Within r²SCAN, Pd₂Ni₂Ti₂HfAs₄ (space group Pm) is found to have a N(EF) of 0.18 per eV per atom. strontium zirconium selenide (SrZr₄Se₈) (space group R3̄m) was studied in r2SCAN+rVV10, where its N(EF) equals 0.36 per eV per atom. Within r²SCAN, the Ni-Pd-Zn compound Ni₂Pd₂Zn₃ (space group R3̄m) is found to have a N(EF) of 0.49 per eV per atom. the Ti-Ta-Co compound TiTaCo (space group Fddd) was studied in r²SCAN, where its N(EF) equals 0.96 per eV per atom. lanthanum silver aluminum germanide (La₂AgAl₄Ge₃) (space group P4̄m2) was studied in r²SCAN, where its N(EF) equals 0.39 per eV per atom. Within r²SCAN, rhodium palladium arsenide (RhPdAs) (space group F4̄3m) is found to have a N(EF) of 0.60 per eV per atom. Within r²SCAN, Cr5Sb4 (space group I4/m) is found to have a N(EF) of 0.50 per eV per atom. Within r²SCAN, calcium palladium silicide (Ca₂Pd₃Si₅) (space group Ibam) is found to have a N(EF) of 0.30 per eV per atom. the Mg-Au-Al compound Mg₃Au₂Al₇ (space group R3̄m) was studied in r²SCAN, where its N(EF) equals 0.30 per eV per atom. the Ba-Mg-In compound BaMg₂In₂ (space group P4/nmm) was studied in r²SCAN, where its N(EF) equals 0.53 per eV per atom. Within r²SCAN, the La-Ag-Sn compound LaAgSn (space group P6₃/mmc) is found to have a N(EF) of 0.17 per eV per atom. Within r²SCAN, barium copper phosphide (BaCuP) (space group P6₃/mmc) is found to have a N(EF) of 0.11 per eV per atom. Within r2SCAN+rVV10, Tl4SnSe3 (space group I4/mcm) is found to have a N(EF) of 0.004 per eV per atom. the Ti-Nb-Ga compound TiNb₂Ga₄ (space group I4/mmm) was studied in r²SCAN, where its N(EF) equals 0.22 per eV per atom. Within r²SCAN, the Pd-Pt-Ga compound Pd₂PtGa (space group P4/mbm) is found to have a N(EF) of 0.63 per eV per atom. Within r²SCAN, the W-Mo compound WMo₂ (space group I4/mmm) is found to have a N(EF) of 0.50 per eV per atom. the La-Zn-Ga compound La₆Zn₅Ga (space group Cmmm) was studied in r²SCAN, where its N(EF) equals 1.05 per eV per atom. Within r2SCAN+rVV10, LaYPSe (space group R3m) is found to have a N(EF) of 0.36 per eV per atom. Within r²SCAN, the V-Rh-Pd compound VRhPd₂ (space group Pmmn) is found to have a N(EF) of 0.57 per eV per atom. the Nb-Ga compound Nb₂Ga₃ (space group P4/m) was studied in r²SCAN, where its N(EF) equals 0.47 per eV per atom. hafnium antimonide (HfSb) (space group P6₃/mmc) was studied in r²SCAN, where its N(EF) equals 0.52 per eV per atom. Mn5NiRh4 (space group P4/mmm) was studied in r²SCAN, where its N(EF) equals 0.65 per eV per atom. La6Au2NS (space group P21/c) was studied in r2SCAN+rVV10, where its N(EF) equals 0.78 per eV per atom. the Sc-Zr-Ti-Co compound ScZr₂TiCo₂ (space group Ibam) was studied in r²SCAN, where its N(EF) equals 0.92 per eV per atom. the Pd-Au compound Pd₅Au (space group C2/m) was studied in r²SCAN, where its N(EF) equals 1.21 per eV per atom. the Sc-Pd-Al compound Sc₁₁Pd₄Al₉ (space group Cmmm) was studied in r²SCAN, where its N(EF) equals 0.47 per eV per atom. Within r²SCAN, the Rh-Pt-Ga compound Rh₃Pt₂Ga₃ (space group Immm) is found to have a N(EF) of 0.62 per eV per atom. Hf2BC (space group Cmcm) was studied in r²SCAN, where its N(EF) equals 0.27 per eV per atom. ZrBiGe₂O₈ (space group I4̄m2) was studied in r²SCAN, where its N(EF) equals 0.19 per eV per atom. calcium yttrium antimonide (Ca₃YSb₂) (space group Immm) was studied in r2SCAN+rVV10, where its N(EF) equals 0.45 per eV per atom. Ti8C3ON4 (space group R-3m) was studied in r²SCAN, where its N(EF) equals 0.34 per eV per atom. Within r²SCAN, the Ba-Hg-In compound Ba₃Hg₁₀In (space group Immm) is found to have a N(EF) of 0.45 per eV per atom.